Calculated properties

With rev-vdW-DF2, we obtain for the band of the bend of SiH bonded to three Si (2 modes per cell) at the reacting site after the step Si2H6(g) → Si2H5* + H* (at the two atoms of one dimer (bare Si and bare Si)) on Si(001)-2×1 with all other surface sites capped by H (slab model with a cell area of 2.4 nm²) (remark: not checked against measurements; the product may have lower forms) an IR band intensity per simulation cell (electric field along the surface normal) of 0.4 km/mol. Calculations on the band of the antisymmetric C-H stretch of CH3 bonded to O (4 modes per cell) at the reacting site after the step O-H* + Si(nPr)(OMe)3 → O-Si(nPr)(OMe)2* + MeOH on α-cristobalite SiO<sub>2</sub>(101) surface with 4.9 single silanol groups per nm² (slab model with a cell area of 1.6 nm²) with r²SCAN+rVV10 (remark: not checked against measurements; the product may have lower forms) yield an IR band intensity per simulation cell (electric field along the surface normal) of 18 km/mol. With r²SCAN+rVV10, we obtain for the band of the N-H stretch of hydrogen-bonded NH2 bonded to two Si (the higher in wavenumber of 2 such; one mode per cell) at the reacting site after the step N-H* + MoCl5 → N-MoCl4* + HCl on β-Si<sub>3</sub>N<sub>4</sub>(0001) with surface densities of 6.0 nm⁻² for NH<sub>2</sub> and 6.0 nm⁻² for NH (slab model with a cell area of 1.5 nm²) (remark: not checked against measurements; the product may have lower forms) an IR band intensity per simulation cell (electric field along the surface normal) of 89 km/mol.